Simulation summary

SevenNet-l3i5 (machine-learned potential) gives TaWAl$_{10}$ (P312, No. 149) an average volume per atom of 16 Å³/atom.
PET-MAD-S 1.6 (machine-learned potential) predicts that InGa$_{2}$AlSb$_{4}$ (R3m, No. 160) has an average volume per atom of 31 Å³/atom.